Calculated properties

Crystal  Space group  System  Functional  Remark  Formation energy [eV]
Pb2ZrTiO6  P4mm  neutral Zr interstitial, 30-atom cell, from the pure elements  PBE  doubtful  2.33